Calculated properties

compound & space group & system & functional & formation energy [eV/atom] \\
\hline
MnFeO3 & R3 & - & r²SCAN & -1.9 \\
Y2Cu5Bi & Pmm2 & no spin & r²SCAN & -0.3 \\